{"compound": "zincblende SiC", "system": "Cr interstitial, charge state +1, 5 unpaired electrons, free-carrier scattering neglected", "method": "HSE06 (partly with r²SCAN force constants) + T-matrix and Boltzmann transport", "remark": "the same calculation in r2SCAN missed its lab check on dopants that give free carriers; the defect's scattering is probably a little low; leaves out scattering by the defect's spin or reorientation; may not be converged in the phonon mesh; rough, as it's largely extrapolated to long waves", "lattice thermal conductivity at 300 K for a defect concentration of 1 × 10²¹ cm⁻³ [W m⁻¹ K⁻¹]": 91.8}